tetragonal ZnBeS₂ (#122) / hybrid DFT (HSE06) / calculated electronic band gap: 4.1 eV
hexagonal ZrRhBi (#186) / DFT (r2SCAN) / shear modulus μ: 55 GPa / elastic modulus: 144 GPa